compound	symmetry	system	method	remark	result
SrAl$_{4}$O$_{7}$	C2/c	Br at the O position (Br$_{\mathrm{O}}$) (site 1 of 4), 1 of 28 replaced	HSE06	-	substitution energy E$_{sub}$ 7.02 eV
CrMoAs2	Pmc21	(010) surface, 12.5 Å film	r2SCAN+rVV10	-	density of states within about 0.2 eV of the Fermi energy 0.736 states/eV per atom
HfZr$_{2}$Rh$_{2}$NiAl$_{3}$	Cm	neutral Al vacancy defect (v$_{\mathrm{Al}}$) (site 1 of 2), supercell size: 27 atoms	r2SCAN+SOC	-	density of states within about 0.4 eV of the Fermi energy 0.537 states/eV per atom
Fe$_{2}$CoNi	R3m	(11$\bar{2}$0) surface plane, film 3.7 angstroms in thickness	PBEsol	-	surface energy σ 2.69 J/m²
Sc$_{4}$Zr$_{3}$TiCo$_{8}$	Pm$\bar{3}$m	-	SevenNet-0 (machine-learned potential)	-	bulk modulus B 142 GPa
Rh$_{3}$Cu	P$\bar{6}$m2	(11$\bar{2}$0) surface plane, film 8.0 angstroms in thickness	r2SCAN-L	-	work function φ 4.43 eV
Ba$_{2}$CaPbSe$_{4}$	P2/m	-	DD-r2SCANH	-	computed band gap 3.08 eV
Ca5Ge3	I4/mcm	As substituting for Ge (9-fold site), 1 in 12	r2SCAN+SOC	-	substitution energy E$_{sub}$ -1.34 eV
Ti$_{3}$Nb$_{2}$W$_{2}$N$_{7}$	P3m1	Hf at the W position (Hf$_{\mathrm{W}}$) (site 2 of 2), Hf doping level: 12.5%	r2SCAN+D3(BJ)-ATM+SOC	-	density of states within about 0.4 eV of the Fermi energy 0.382 states/eV per atom
BaSr$_{4}$Zn	P4/mmm	(101) surface plane, film 11.6 angstroms in thickness	r²SCAN	-	⟨d$_{NN}$⟩ 3.551 angstrom; distance between the top and bottom atomic planes of the slab 10.49 angstrom; shortest interatomic distance 3.116 angstrom
VPt$_{14}$Zn	P4/mmm	Ni at the Pt position (Ni$_{\mathrm{Pt}}$) (site 1 of 5), 1 of 28 replaced	HSE06	-	density of states within about 0.4 eV of the Fermi energy 0.685 states/eV per atom; spin polarization near E$_{F}$ -10.56 %; M$_{tot}$ per cell 0.729 μB; maximum atom-resolved spin moment 1.583 μB
Fe$_{2}$Si	P$\bar{6}$2m	-	r²SCAN	-	cell parameter a 6.337 angstrom; unit-cell edge length c 2.985 angstrom
ZrCoC	P$\bar{6}$2m	(10$\bar{1}$0) surface plane, film 20.6 angstroms in thickness	r²SCAN	-	work function φ 3.31 eV
Ba2SnTe3	P-3m1	(11-20) surface, 7.1 Å film	HSE06	-	electron affinity 2.82 eV
TiMoS2SeTe	Pm	-	OFR2	doubtful: it includes the strain energy of another functional's geometry	ΔH$_{mix}$ relative to Mo$_{2}$S$_{2}$SeTe (Pm) and Ti$_{2}$S$_{2}$SeTe (Pm) 39.63 meV per atom
Ta$_{4}$MoSSe$_{9}$	R3m	neutral S on the Se site (S$_{\mathrm{Se}}$) (site 2 of 9), supercell size: 45 atoms	rVV10	-	density of states within about 0.4 eV of the Fermi energy 0.572 states/eV per atom
BaZrSiO5	C2/c	Sr substituting for Ba, 1 in 4	HSE06	-	computed maximum gap around the Fermi energy 5.759 eV; computed electronic gap between occupied and empty levels 5.759 eV
Y4RuNi3	P4/mmm	(110) surface, 4.7 Å film	HSE06	-	density of states within about 0.2 eV of the Fermi energy 0.613 states/eV per atom
BaPtNiAl$_{5}$	Imm2	(010) surface plane, film 14.4 angstroms in thickness	r²SCAN	-	work function φ 3.40 eV
Ta2WVS8	Pmm2	-	r2SCAN+D3(BJ)	-	density of states within about 0.4 eV of the Fermi energy 0.291 states/eV per atom; spin polarization near E$_{F}$ -15.65 %; maximum atom-resolved spin moment 1.311 μB
Cs$_{3}$ReO$_{4}$	I$\bar{4}$2m	Rb at the Cs position (Rb$_{\mathrm{Cs}}$) (site 1 of 2), 1 of 12 replaced	PBEsol	-	substitution energy E$_{sub}$ 0.14 eV
Sc2Rh5B2Ge	P4/mbm	-	HSEsol	-	density of states within about 0.4 eV of the Fermi energy 0.168 states/eV per atom
Sc$_{2}$AsSb	P4/mmm	-	r2SCAN+SOC	-	average volume per atom 23.0 A^3/atom
In$_{3}$AlN$_{4}$	Pc	P at the N position (P$_{\mathrm{N}}$) (site 4 of 4), 1 of 16 replaced	HSE06	-	computed maximum gap around the Fermi energy 1.269 eV; computed electronic gap between occupied and empty levels 1.269 eV